| compound | system | theory | remark | effective phonon energy (charge +2, along the +2/+1 configuration coordinate) [meV] | relaxation energy (charge +1, from the geometry of charge +2) [eV] | Huang Rhys factor (charge +1, from the geometry of charge +2) | effective phonon energy (charge +1, along the +2/+1 configuration coordinate) [meV] | emission width at 0 K (electron capture at charge +2) [eV] |
|---|---|---|---|---|---|---|---|---|
| monoclinic HfO₂ | N incorporated on the O sublattice, on the O site with 3 Hf neighbours at a mean 2.08 Å, net spin 1 μB at charge +2 and 0 μB at charge +1, in a metastable form at charge +2 | r2SCAN | one charge is never the lowest (negative U); such values missed their lab check | 35 | 1.26 | 31 | 36 | 0.57 |